Computed values

Formula & Space group & Method & Result \\
\hline
InAlPoTe4 & I-4, tetragonal & HSE06 & theoretical band gap 1.98 eV \\
RuSn & P213 & HSE06 & theoretical least direct gap 0.53 eV \\
Sr2EuSnS4 & P2/m & r2SCAN & formation energy -1.92 eV per atom \\
C15 YNi2 & - & PBE & bulk modulus 118 GPa \\